Compound	Space group	Case	Theory	Median heat-carrier MFP [nm]	Median velocity of the phonons responsible for heat conduction [km s⁻¹]	Median lifetime of heat-carrying phonons [ps]
orthorhombic Ba2GaSbS5	Pnma	at T = 600 K	r²SCAN+rVV10	15	2.0	6.2
cubic perovskite potassium magnesium hydride	-	at T = 600 K	r2SCAN	13	4.0	3.8
monoclinic aluminum orthovanadate	C2/m	at T = 300 K	r2SCAN	57	4.5	11
orthorhombic Mn3SiO4F2	Pnma	at T = 600 K	r²SCAN+U	10	2.9	2.8
ThPtSn	F-43m	at 600 K	r2SCAN	8.6	1.7	4.9
tetragonal Ba2Ca2As2O	I4/mmm	at T = 300 K	r²SCAN+rVV10	36	2.4	12
tetragonal Tb2O(SeO3)2	P42/ncm	at T = 300 K	r2SCAN	25	2.6	9.6
monoclinic W(PO4)F	C2/c	at T = 300 K	r²SCAN+U	14	2.4	6.3
monoclinic Ba2VSe4	P21/m	at T = 600 K	r²SCAN+rVV10	5.6	1.7	3.0
rhombohedral aluminum arsenite	R-3	at T = 600 K	r²SCAN+rVV10	60	4.6	10
hexagonal octalithium silicate	P63cm	at T = 600 K	r2SCAN	12	5.1	2.3
BaYAgO3	P21/m	at 600 K	r2SCAN	11	2.0	5.6